First-principles data

La2Pt4Cu3 [Cmce] by isotropic Eliashberg theory in r2SCAN -> superconducting temperature by isotropic Eliashberg theory 0.0 K
Pd6SnBi2 [I4mm] by r2SCAN+rVV10 -> density 11.42 g/cm³, energy above competing phases 32 meV/atom, cohesive energy 4.28 eV/atom, states at Fermi level 0.39 per eV per atom